Computed values

According to r2SCAN shifted to the HSE06 gap, silver metaphosphate (space group Pnma) has a long-wavelength refractive index of 1.72, an electronic dielectric constant of 2.96, a refractive index at 589 nm of 1.74, a static electronic birefringence of 0.060, a birefringence at 589 nm of 0.064 and an Abbe coefficient of 49.